First-principles data

Task: estimate the r²SCAN result for Mg-doped GaAs (F-43m, 8.1×10²⁰ cm⁻³, 3.7% of Ga sites substituted) (periodic array of neutral dopants, at the undoped r2SCAN lattice, no spin-orbit coupling) (remark: the same calculation in HSE06 missed its lab check).
Answer: band-filling shift of the absorption edge for as many holes in the rigid bands of the dopant-free host 0.471 eV, optical effective mass m*_opt (undoped host, rigid bands, same hole concentration) 0.413 m_e and ħω_p (unscreened, undoped host in the RBA, equal hole density) 1.65 eV

Task: estimate the scalar-relativistic PBE0 result for an isolated neutral Ca–Zr atom pair (lowest electronic state found, head-on collision, by centre-of-mass energy) (remark: not checked against measurements).
Answer: classical turning point at 1000 eV 0.564 Å and classical turning point at 3000 eV 0.3862 Å

Q: What does ωB97X-D3(BJ) give for the transition state of the gas-phase ligand exchange MoH2Cp2 + Al(C2H5)3 → MoH(C2H5)Cp2 + AlH(C2H5)2 (singlet path)?
A: The imaginary-mode wavenumber (magnitude) is 493 cm^-1, the additional inter-reactant Mo–Al bond distance is 3.21 Å, the Mayer bond order for the additional inter-reactant Mo-Al bond is 0.18 and the sum of Hirshfeld atomic charges Σq over the fragment from reactant 1 is 0.41 e.

Q: What does B3LYP-D4/C-PCM with no outer waters give for aqueous H2S2O3 (singlet, protonated at S and sulfuryl O; ligand, in any protonation state: thiosulfate)?
A: The r(O–H) for the most positive H is 0.981 Å and the ZPE is 87.7 kJ mol⁻¹.